First-principles data

With PET-OMat-S (machine-learned potential), we obtain for CsSnPBr6 [P312] (remark: without LO-TO splitting) a highest phonon wavenumber at q = 0 (without LO–TO splitting) of 225 1/cm.
With PET-MAD-S 1.6 (machine-learned potential), we obtain for Cu2ZnTiS2Se2 [Fmm2] a Hill shear modulus of 19.88 GPa, a Young's modulus (Voigt–Reuss–Hill average) of 54.78 GPa, a ν_H of 0.378, an aggregate compressional wave velocity V_P of 4.625 km/s, a transverse acoustic velocity v_T in polycrystalline form of 2.050 km/s and an elastic-constant Debye temperature T_D of 252.6 K.